Computed values

formula, space group, system, functional, remark, result
an adatom of Sn on free-standing monolayer 1T-SnS2, -, -, HSE, -, largest stable q (signed) 2 e; lower end of the range of stable charges 0.00 e
YAG (Y3Al5O12), Ia-3d, interstitial B, r²SCAN with HSE06 band edges, a lower state may be missing; a further charge may be stable, upper limit of the stable charge-state range 3 e; lowest stable net charge -1 e
ZrSiO4, I41/amd, Er on Zr's site, r²SCAN with HSE06 band edges, a further charge may be stable; this method missed its lab check, upper limit of the stable charge-state range 0.00 e; lowest stable net charge -1 e
zinc-blende InAs, F-43m, interstitial B, DD-RSH-CAM, a charge may not be stable; a lower state may be missing; this method missed its lab check, upper limit of the stable charge-state range 3 e
alpha-Al2O3, -, aluminum-site erbium, HSE, -, upper limit of the stable charge-state range 1 e; lowest stable net charge 0.00 e
zinc-blende GeSi, -, germanium-site aluminum, HSE, not checked against measurements, upper limit of the stable charge-state range 0.00 e; lowest stable net charge -1 e
rutile TiO2, #136, titanium-site yttrium, DD-RSH-CAM, this method missed its lab check, upper limit of the stable charge-state range 1 e; lowest stable net charge -1 e
beta-Ga2O3, #12, nitrogen interstitial defect, HSE, a lower state may be missing; a further charge may be stable; this method missed its lab check, upper limit of the stable charge-state range 3 e
Si2ON2, #36, silicon-site rhenium, DD-RSH-CAM, a charge may not be stable; the carriers may be the host's own, upper limit of the stable charge-state range 3 e
rutile MgF2, #136, magnesium-site gallium, DD-RSH-CAM, this method missed its lab check, upper limit of the stable charge-state range 1 e; lowest stable net charge -1 e
cubic SrTiO3, #221, strontium-site iron, r²SCAN with HSE06 band edges, a further charge may be stable; this method missed its lab check, upper limit of the stable charge-state range 2 e; lowest stable net charge -1 e
Ta3N5, #63, "tantalum-site tin, 8f site, 6-fold N coordination, ⟨d⟩ = 2.09 Å", HSE, not checked against measurements, upper limit of the stable charge-state range 3 e; lowest stable net charge -1 e